{"formula": "a-InGaO (In:Ga = 2:1)", "case": "O atom (bonded to 4 In; 3.59 Å from the defect) at interstitial H (charge -1; as a hydroxyl; nearest metals In at 2.8 Å, In at 2.8 Å, In at 3.0 Å, In at 3.0 Å and In at 3.2 Å)", "xc": "LAK on r²SCAN geometries", "remark": "such values missed their lab check; a learned potential made the glass; metals trap two of the electrons, and in HSE06 such forms are almost never as stable as charge +1; includes a lasting rearrangement of the glass", "electric quadrupole coupling constant C_Q of the O-17 nucleus [MHz]": 2.32}